Task: estimate the r²SCAN result for SrYScTe4 (space group P2/m, No. 10).
Answer: electronic contribution to the dielectric constant from r2SCAN 7.71

Q: What does r²SCAN give for NOClF4 (space group I4cm, No. 108)?
A: The electronic contribution to the dielectric constant from r2SCAN is 3.04.

Q: What does r²SCAN give for Mg2Al2Se3S2 (space group P-3m1)?
A: The electronic contribution to the dielectric constant from r2SCAN is 5.07.

Task: estimate the r²SCAN result for CuScS2 (space group P3m1, No. 156).
Answer: electronic contribution to the dielectric constant from r2SCAN 9.35

Task: estimate the r²SCAN result for ordered MgTe0.25Se0.75 (space group P-43m, No. 215).
Answer: electronic contribution to the dielectric constant from r2SCAN 4.46

Task: estimate the r²SCAN result for CdAlSbTe (space group R3m).
Answer: electronic contribution to the dielectric constant from r2SCAN 8.99

Q: What does r²SCAN give for thortveitite (Sc2Si2O7) (space group C2/m, No. 12)?
A: The electronic contribution to the dielectric constant from r2SCAN is 3.33.

Task: estimate the r²SCAN result for Sr2VO4Br (space group Pbcm, No. 57).
Answer: electronic contribution to the dielectric constant from r2SCAN 3.37

Q: What does r²SCAN give for La2MoO5 (space group P4/m, No. 83)?
A: The electronic contribution to the dielectric constant from r2SCAN is 4.99.

Q: What does r²SCAN give for LiAsO3 (space group R3c, No. 161)?
A: The electronic contribution to the dielectric constant from r2SCAN is 4.45.

Experimentally, CdSnP2 (I-42d) has an electronic permittivity of 10 (chalcopyrite, 300 K, unpolarized, infrared).
Task: estimate the r²SCAN result for chalcopyrite CdSnP2 (space group I-42d).
Answer: electronic contribution to the dielectric constant from r2SCAN 10.70

Q: What does r²SCAN give for Ga2MoO6 (space group P42/mnm)?
A: The electronic contribution to the dielectric constant from r2SCAN is 5.99.

Task: estimate the r²SCAN result for InAsSe (space group Pnma).
Answer: electronic contribution to the dielectric constant from r2SCAN 9.49

Measurements on TiO2 (rutile, P42/mnm) find an electronic permittivity of 7.37 (weighted mean over directions).
Q: What does r²SCAN give for brookite TiO2 (space group Pbca)?
A: The electronic contribution to the dielectric constant from r2SCAN is 6.36.

Q: What does r²SCAN give for PtGeS (space group Pca21, No. 29)?
A: The electronic contribution to the dielectric constant from r2SCAN is 15.80.

Task: estimate the r²SCAN result for LiCu2SbS4 (space group I-42m, No. 121).
Answer: electronic contribution to the dielectric constant from r2SCAN 10.15